Formula & Symmetry & Functional & ρλ along the worst axis [×10⁻¹⁶ Ω m²] \\
\hline
Ba$_{2}$AuIn$_{3}$Sn$_{4}$ & P$\bar{4}$m2 & r2SCAN & 120 \\
Ba$_{2}$Zn$_{3}$InGe$_{4}$ & P$\bar{4}$m2 & r2SCAN & 339 \\